Calculated properties

crystal; case; theory; remark; core-level Hf 4f7/2 binding energy (from the vacuum level of the adsorbate-free surface, calibrated to one measured line) [eV]
bare monoclinic HfO2(-111); "surface Hf atom (bonded to 6 O, and to F of the adsorbate; 0.8 Å below the adsorbate-free surface's top heavy atom) beside reacted ClF3 (split into ClF (on O) and 2 × F (on Hf)), coverage 0.76 per nm²"; HSE06 ΔSCF on r²SCAN+rVV10 geometries; "its lab check passed, but had no case like this; its calibration, in a metal, may not carry over; other products may be lower; less sure for a transition metal in a compound"; 21.51